Crystal, Space group, Case, Method, Electronic density of states near the Fermi level (within about 0.2 eV) [states/eV per atom]
Na₂Sc₂As₂O, I4/mmm, "+3.6% uniaxial strain along [001], other dimensions held", optB88-vdW, 0.099